DFT results

1. AgO₆Sb₃ in P2/m: DFT-r2SCAN softest optical mode frequency at q = 0 (negative if unstable) -215.4 1/cm
2. Mg₆O₈Ti in Fm3̄m, +0.75% axial strain in the [001] direction: DFT-r2SCAN volume 10.0 Å³/atom
3. Ni₂SnZr in P6₃/mmc, in the unit cell of ZrNi₂Al: DFT-r2SCAN mean nearest-neighbour (NN) spacing 2.519 Å, average of the 6 shortest interatomic distances from the Sn site 2.469 Å
4. C₄TaTi₃ in Cmmm: GFN1-xTB (tight binding) softest optical mode frequency at q = 0 (negative if unstable) 173.1 1/cm
5. BaAgGa3 in I-4m2: DFT-HSE06 K0 51 GPa
6. PtRu₃ in Pm3̄m, in the unit cell of Fe₃Pt: DFT-r2SCAN mean nearest-neighbour (NN) spacing 2.648 Å, average of the 12 shortest interatomic distances from the Ru site 2.648 Å
7. WN2 in P-6m2: DFT-r2SCAN static k value 13.3
8. C₆HfSi₅ in R3, (0001) in-plane biaxial strain of -3%: CHGNet 0.3.0 (machine-learned potential) volume 10.8 Å³/atom
9. HfN₆Nb₂Zr₃ in P6̄m2: DFT-HSE06 computed E_gap 0.00 eV
10. PbSc in Cmcm: DFT-HSE06 (remark: without LO-TO splitting) highest-frequency Γ mode without LO–TO splitting 208 1/cm
11. Br₂CdFTl in P2₁/m, (001) in-plane biaxial strain of +1%: r2SCAN+rVV10 (remark: doubtful) lattice parameter c 8.708 Å
12. CdHgSe₄Zn₂ in P4̄2m, in the unit cell of CdHgZn₂S₄: DFT-r2SCAN mean nearest-neighbour (NN) spacing 2.401 Å, average of the 4 shortest interatomic distances from the Se site 2.446 Å